Simulation summary

(1 1 0)-oriented GeIn2N4Zn surface [Pc] / r²SCAN+rVV10 (remark: may be polar) / surface energy: 1.77 J/m²
(3 3 1)-oriented CdLi2Sb surface [Fm-3m] / r²SCAN+rVV10 (remark: perhaps lowered by a distortion) / surface energy: 0.60 J/m²